Calculated properties

At the PBEsol level, GeSi<sub>2</sub> in I4<sub>1</sub>/amd, no. 141 (-1% uniaxial deformation along [100]) shows a calculated bandgap energy of 0.3 eV.